DFT results

When Ba2NiCu3Si2 (P3m1) is calculated with PBEsol, the DOS within ~0.2 eV of E$_F$ is 0.422 states/eV per atom, the polycrystalline shear modulus in the Voigt-Reuss-Hill approximation is 28.72 GPa, the Young's modulus (Voigt–Reuss–Hill average) is 75.63 GPa, the elastic stiffness c11 is 156.9 GPa, the elastic stiffness c12 is 57.91 GPa and the elastic stiffness c13 is 25.81 GPa.
When TaWHf2C4 (C2/m) is calculated with PET-OMat-S (machine-learned potential), the polycrystalline shear modulus in the Voigt-Reuss-Hill approximation is 192.4 GPa, the Young's modulus (Voigt–Reuss–Hill average) is 470.7 GPa, the Poisson's ratio ν$_H$ in the Hill approximation is 0.223, the polycrystalline longitudinal sound velocity is 6.255 km s⁻¹, the S-wave velocity of the polycrystalline material is 3.733 km s⁻¹ and the Debye temperature (elastic) is 543.8 K.
When CrNi$_2$ (Fmmm) is calculated with rSCAN, the DOS within ~0.4 eV of E$_F$ is 0.897 states/eV per atom, the spin polarisation near the Fermi level is -14.65 % and the maximum spin magnetic moment on a single atom is 2.722 Bohr magnetons.
We ran r2SCAN+rVV10 on Co$_3$Pt$_2$Si$_5$ (P4/mmm) and found that its theoretical bandgap energy is 0.0 eV.
We ran AM05 on NiAsO$_2$ (P1) (magnetic ordering: ferromagnetic) (remark: doubtful: it includes the strain energy of another functional's geometry) and found that its E$_{form}$ is -0.6 eV atom⁻¹.
When Ge2Bi2S2Te3 (R3m) is calculated with LDA, the CBM effective mass is 0.21 m₀.
We ran PBEsol on Ba$_2$BiVN$_4$ (P4mm) and found that its volume is 18 Å³/atom.
When RuPt2AgCu4 (R-3m) is calculated with SevenNet-0 (machine-learned potential), the polycrystalline shear modulus in the Voigt-Reuss-Hill approximation is 35.72 GPa, the Young's modulus (Voigt–Reuss–Hill average) is 99.94 GPa, the elastic stiffness c11 is 249.2 GPa, the elastic stiffness c12 is 141.0 GPa, the elastic stiffness c13 is 111.5 GPa and the elastic stiffness c33 is 260.2 GPa.